First-principles data

When 2H-MoS2 (P63/mmc) with O on 6.25% of the S sites (2.3×10²¹ cm⁻³) (bulk layered crystal, periodic array of neutral dopants, at the undoped r2SCAN+rVV10 lattice, no spin-orbit coupling) is calculated with HSE06 on r²SCAN+rVV10 geometries (remark: not checked against measurements), the dopant-induced VB edge shift (host-core reference) is 0.069 eV, the Bloch character retained by the valence band edge is 93 %, the O-projected weight of the valence-band edge is 4.8 %, the CBM shift upon doping, with host-core alignment is 0.090 eV, the unfolded spectral weight of the conduction band minimum is 95 % and the projection of the CBM state onto O is 1.3 %. When the Si–H bond of SiH(GeH₃)₂–H, a SiGe cluster model, cleaved by HF₂⁻ with NH₄⁺ in water (3 additional explicit water molecules, 1 M preassociated etchant, associative pathway) is calculated with LC-ωPBE-D3(BJ)/SMD//B3LYP-D4 (remark: this method missed its lab check), the G(reactant complex) − G(separated reactants) at 25 °C is 22.6 kJ/mol, the ΔG(separated reactants → TS1) for Si-F formation with 2 H transfers at 25 °C is 76.2 kJ/mol, the Gibbs energy of the addition intermediate at 25 °C measured from the isolated reactants is 68.9 kJ/mol, the ΔG‡ of TS2 (Si–H scission with H transfer, 25 °C) measured from the separated reactants is 85.5 kJ/mol and the free energy of the product complex with respect to the isolated reactants at 25 °C is -35.8 kJ/mol. When V_O near the interfaces of SiO₂ on polar-terminated GaN (5.5 Å into the amorphous SiO2 from interface 2, the N face, (000-1), of GaN against SiO2, total charge 0, reaction: Si-Si + H2 → Si-H + H-Si) is calculated with RPBE + transition-state theory with a kT/h prefactor (remark: one path at one site in one model; may include a change elsewhere in the stack; not checked against measurements), the log10(k_f/s⁻¹) with zero-point energy correction at 125 °C is -9.2, the log10(k_f/s⁻¹) with zero-point energy correction at 400 °C is 0.0, the log10 of the ZPE-corrected reverse rate constant in s⁻¹ at 125 °C is -23.9 and the log10 of the ZPE-corrected reverse rate constant in s⁻¹ at 400 °C is -8.6. We ran PBEsol ΔSCF on r²SCAN+rVV10 geometries on an F atom (bonded to Sn, and to Cu of the surface; one of 3 alike) of intact adsorbed SnF4 on bare Cu(111) (coverage 1.14 per nm²) (remark: not checked against measurements; partly dissociated, with a bond stretched by over 18%) and found that its F 1s BE shift (after adding the work function of the surface without adsorbates, reference: F attached to Sn in SnF₄ vapor) is -4.35 eV. We ran LAK on r²SCAN geometries on an H atom (of a hydroxyl; nearest O at 0.973 and 2.40 Å; its O has In at 2.16 Å (which has 6 O), In at 2.24 Å (4 O)) at interstitial H (charge -1; as a hydroxyl; nearest metals In at 2.5 Å, Ga at 2.7 Å, In at 2.8 Å, In at 2.8 Å and In at 3.1 Å) in amorphous In-Ga oxide (In:Ga = 3:1) (remark: such values missed their lab check, which had only other elements; a learned potential made the glass; metals trap two of the electrons, and in HSE06 such forms are almost never as stable as charge +1) and found that its ²H C_Q is 0.277 MHz and its quadrupolar asymmetry is 0.03. We ran RPBE on diffusion of the interstitial C in bulk CoSi2 (remark: the same calculation in r2SCAN missed its lab check; the defect's lowest form includes an antisite, and might come apart; some host atoms leave their sites in the lowest form) and found that its activation energy for migration is 1.18 eV. When a C atom (bonded to 3 H and C; 2.5 Å above the adsorbate-free surface's top heavy atom) of intact adsorbed acetylacetone (enol) on hydroxylated monoclinic HfO2(001), with 7.6 bridging OH per nm² (coverage 0.95 per nm²) is calculated with HSE06 ΔSCF on r²SCAN+rVV10 geometries (remark: not checked against measurements; at best metastable, as a reacted form is lower), the ΔBE(C 1s) vs. C bonded to 3 H and C in Hacac(g) (heavy neighbor at 1.50 Å) is -0.74 eV. We ran HSE06 on r²SCAN geometries on a Zn atom (bonded to 5 O; to 4 O without the defect; 3.73 Å from the defect) at interstitial H (charge -1; as a hydroxyl; nearest metals Zn at 2.4 Å, Zn at 2.4 Å, Zn at 2.4 Å, Zn at 2.4 Å and In at 2.5 Å) in amorphous InZnO_x (In/Zn = 1/2) (remark: such values missed their lab check; a learned potential made the glass; it may ionize in a larger cell; metals trap two of the electrons, and in HSE06 such forms are almost never as stable as charge +1) and found that its ⁶⁷Zn quadrupole coupling constant (C_Q) is -22.3 MHz.